Calculated properties

[DFT (r2SCAN)] a-InGaZnO4 (cooling rate 270 K/ps), O atom (bonded to 1 In and 2 Ga; to 2 In and 2 Ga without the defect; 3.88 Å from the defect) at an O vacancy holding one H (charge -1; as H on metal; the missing O was bonded to 1 In, 1 Ga and 2 Zn; nearest metals Ga at 1.9 Å, Zn at 2.4 Å, Zn at 2.5 Å, In at 2.9 Å and Ga at 3.4 Å) (remark: not checked against measurements; a learned potential made the glass; it may ionize in a larger cell; metals trap two of the electrons, and in HSE06 such forms are almost never as stable as charge +1; without the cell's charged background, about 0.2 eV higher per unit of positive charge; with the core hole its sign may differ): O 1s BE shift (initial state only) vs. mean O BE of the defect-free film = 0.14 eV, initial-state ΔBE(O 1s) vs. the same atom without the defect = 0.21 eV